First-principles data

crystal & space group & case & theory & remark & surface energy [J/m2] \\
\hline
Au$_{2}$Pd$_{7}$Ta$_{3}$ (114) surface & I4/mmm & - & r2SCAN & - & 2.04 \\
Mg2ZnS3 & Cc & (010) surface & r2SCAN & - & 0.60 \\
double perovskite InBa$_{2}$SbO$_{6}$ (100) surface & - & - & r2SCAN & - & 1.20 \\
ordered Ge$_{0.3125}$Si$_{0.6875}$ (144) surface & P1 & - & r2SCAN & may be polar & 1.58 \\
AlCo$_{2}$ (10-10) surface & P-3m1 & - & r2SCAN & - & 2.46 \\
InTi$_{2}$N (10-11) surface & P6$_{3}$/mmc & - & r2SCAN & - & 1.69 \\
WBa$_{3}$N$_{4}$ (010) surface & Pbca & - & r2SCAN & - & 0.65 \\
Sn$_{2}$Rh$_{2}$Pr$_{3}$ (100) surface & Pbcm & - & r2SCAN & - & 0.95 \\